Calculated properties

NaSbTeSe (Pm, monoclinic) was studied in r2SCAN, where its net moment equals 0.00 μB/atom. ThPb (P63/mmc) was studied in r2SCAN, where its net moment equals 0.00 μB/atom. B$_5$P (P4mm, tetragonal) was studied in r2SCAN, where its net moment equals 0.00 μB/atom. Ca$_2$BiVO$_6$ (Cmc2$_1$, orthorhombic) was studied in PBE, where its net moment equals 0.00 μB/atom. ZrNi2Si2 (I4/mmm) was studied in r2SCAN+rVV10, where its net moment equals 0.00 μB/atom. Within r2SCAN, RhIn$_3$ (P4$_2$/mnm, tetragonal) is found to have a net moment of 0.00 μB/atom. Within PBE, ErGa$_3$ (Pm$\bar{3}$m, cubic) (remark: 4f moments left out) is found to have a net moment of 0.00 μB/atom. Within r2SCAN+rVV10, Ta$_2$Te (P4/mmm, tetragonal) is found to have a net moment of 0.00 μB/atom. Cs$_4$Al$_6$O$_{11}$ (C2/m, monoclinic) was studied in r2SCAN, where its net moment equals 0.00 μB/atom. Within r2SCAN, Lu$_3$Ir$_8$B$_6$ (Fmmm, orthorhombic) is found to have a net moment of 0.00 μB/atom. ScRu$_2$B$_2$ (I4/mmm, tetragonal) was studied in r2SCAN, where its net moment equals 0.00 μB/atom. Within r2SCAN, TcMn$_6$Ir$_6$ (Cmcm, orthorhombic) is found to have a net moment of 0.00 μB/atom. delafossite AgLuO2 (R-3m) was studied in PBE, where its net moment equals 0.00 μB/atom. Within LDA, potassium hexafluorobismuthate (P-31c, No. 163) is found to have a net moment of 0.00 μB/atom. LiGd$_2$ZnAl$_2$ (C2/m, monoclinic) was studied in r2SCAN, where its net moment equals 0.00 μB/atom. Al2VO4(PO4) (C2) was studied in r2SCAN+U, where its net moment equals 0.00 μB/atom. Within r2SCAN+rVV10, ErBi$_2$O$_4$Br (P4/mmm, tetragonal) (remark: 4f moments left out) is found to have a net moment of 0.00 μB/atom. Within PBE, NaAgZr$_2$F$_{11}$ (P$\bar{1}$, triclinic) is found to have a net moment of 0.07 μB/atom. Within HSE06, NaBiF4 (Pmmn) is found to have a net moment of 0.00 μB/atom. RbCaAlF$_6$ (F$\bar{4}$3m, cubic) was studied in r2SCAN0, where its net moment equals 0.00 μB/atom. Gd2OsO7 (Pmma) was studied in r2SCAN, where its net moment equals 0.00 μB/atom. RaPtO$_3$ (C2/m, monoclinic) was studied in vdW-DF3-opt2, where its net moment equals 0.00 μB/atom. Within PBE0, Cs2NaTlH6 (Fm-3m) is found to have a net moment of 0.00 μB/atom. B2 LaMg (Pm-3m) was studied in PBE, where its net moment equals 0.00 μB/atom.